Rb3Ca2F7 in I4/mmm / r²SCAN / average Bader charge of Rb 0.90 e / average Bader charge of Ca 1.65 e / average Bader charge of F -0.86 e
SrCuAu4Al2 in R-3m / r²SCAN / average Bader charge of Sr 1.45 e / average Bader charge of Cu 0.32 e / average Bader charge of Au -1.32 e / average Bader charge of Al 1.76 e
C11H11NO2 in P2_1 / r2SCAN+rVV10 / average Bader charge of C 0.25 e / average Bader charge of H 0.10 e / average Bader charge of O -1.24 e / average Bader charge of N -1.35 e
Ag2Au8Bi in C2/m / r²SCAN / average Bader charge of Ag 0.29 e / average Bader charge of Au -0.16 e / average Bader charge of Bi 0.72 e